- hexagonal Li$_3$P, (0001) plane strained biaxially by +2%: PBEsol (remark: without LO-TO splitting) maximum zone-center phonon frequency (no LO-TO splitting) 492 cm⁻¹
- InBPSb (P3m1): LDA (remark: without LO-TO splitting) maximum zone-center phonon frequency (no LO-TO splitting) 675 cm⁻¹